compound, space group, case, functional, remark, net p spin on the atom (in its PAW sphere) [electrons]
monoclinic zirconium dioxide, "P21/c, monoclinic", "O-site C paired with O-site N, charge +2, spin 1/2, on the O site with 3 Zr at a mean 2.09 Å and the O site with 3 Zr at a mean 2.09 Å, about C1 symmetry, nucleus: O with 4 Zr at 2.12 to 2.37 Å, 3.53 Å from the atom with the most spin", DFT-HSE06, -, 0.006
wurtzite GaN, P63mc, "As on N's site next to Mg on Ga's site, charge 0, spin 1/2, about C3v symmetry, nucleus: N with 3 Ga at 1.91 to 1.93 Å and 1 Mg at 2.00 Å, 3.24 Å from the atom with the most spin, mean of 3 alike", DFT-HSE06, -, 0.045
tetragonal STO, "I4/mcm, tetragonal", "Ti-site Os, charge +1, spin 3/2, about C1 symmetry, nucleus: O with 1 Os at 1.95 Å, 1 Ti at 1.98 Å and 2 Sr at 2.70 Å, 1.95 Å from the atom with the most spin, mean of 2 alike", DFT-HSE06, some of the distortion may be the host's own, 0.080
monoclinic gallium(III) oxide, -, "Ga-site Be paired with O-site F, charge +1, spin 1/2, on the Ga site with 4 O at a mean 1.84 Å and the O site with 3 Ga at a mean 1.91 Å, about C1 symmetry, nucleus: O with 1 Be at 1.74 Å and 2 Ga at 1.93 to 2.13 Å, with the most spin", DFT-HSE06, -, 0.623
w-aluminum nitride, -, "Al-site Ge paired with Al-site Mg, charge -1, spin 1/2, about C1 symmetry, nucleus: N with 3 Al at 1.87 to 1.89 Å and 1 Ge at 2.00 Å, 2.0 Å from the atom with the most spin", DFT-HSE06, this charge is never the stable one, 0.070
alpha-quartz silica, -, "Si-site C paired with O-site S, charge -1, spin 1/2, about C1 symmetry, nucleus: O with 1 C at 1.33 Å and 1 Si at 1.60 Å, 1.33 Å from the atom with the most spin", DFT-HSE06, "a lower, rearranged state exists", 0.052
monoclinic HfO2, P21/c, "C on O's site next to interstitial Cu, charge 0, spin 1/2, on the O site with 4 Hf at a mean 2.20 Å, about C1 symmetry, nucleus: O with 4 Hf at 2.11 to 2.27 Å, 2.73 Å from the atom with the most spin", DFT-HSE06, -, 0.012
wurtzite zinc oxide, -, "Zn-site K, charge 0, spin 1/2, about Cs symmetry, nucleus: O with 3 Zn at 2.04 to 2.07 Å and 1 K at 2.39 Å, with the most spin", DFT-HSE06, -, 0.677
corundum (aluminum oxide), -, "Al-site Os, charge -2, spin 1/2, about C1 symmetry, nucleus: O with 4 Al at 1.84 to 2.01 Å, 3.2 Å from the atom with the most spin", DFT-HSE06, this charge is never the stable one, 0.002
rutile (titanium dioxide), -, "Ti-site Cr, charge -1, spin 3/2, about D2h symmetry, nucleus: O with 2 Ti at 1.89 to 1.94 Å and 1 Cr at 1.98 Å, 1.98 Å from the atom with the most spin, mean of 4 alike", DFT-HSE06, -, -0.004
HZO (HfZrO4), "Pc, monoclinic", "O-site C paired with Hf-site Sr, polar orthorhombic phase, Hf and Zr in alternate (001) planes, charge +1, spin 1/2, on the O site with 2 Hf and 2 Zr at a mean 2.19 Å, about C1 symmetry, nucleus: O with 1 C at 1.39 Å, 2 Hf at 2.18 to 2.34 Å and 1 Zr at 2.31 Å, 1.39 Å from the atom with the most spin", DFT-HSE06, this charge is never the stable one, 0.055
rutile tin dioxide, "P42/mnm, tetragonal", "O-site N paired with O-site N, charge +2, spin 1, about C1 symmetry, nucleus: O with 3 Sn at 2.06 Å, 3.61 Å from the atom with the most spin", DFT-HSE06, -, 0.025
ZrSiO4, I41/amd, "vacancy of O next to a vacancy of Si, charge -3, spin 1/2, about Cs symmetry, nucleus: O with 1 Si at 1.62 Å and 2 Zr at 2.15 to 2.25 Å, 2.15 Å from the atom with the most spin", DFT-HSE06, -, 0.005
A-type lanthana, -, "O-site N paired with O-site N, charge +1, spin 1/2, on the O site with 6 La at a mean 2.73 Å and the O site with 4 La at a mean 2.39 Å, about Cs symmetry, nucleus: N with 1 N at 1.36 Å and 6 La at 2.65 to 2.94 Å, part of the defect and with the most spin", DFT-HSE06, this charge is never the stable one, 0.289
HfSiO4, I41/amd, "Y on Hf's site, charge 0, spin 1/2, about C1 symmetry, nucleus: O with 1 Si at 1.66 Å and 2 Hf at 2.20 to 2.28 Å, 2.31 Å from the atom with the most spin", DFT-HSE06, the defect's images may have set the spin's place, 0.285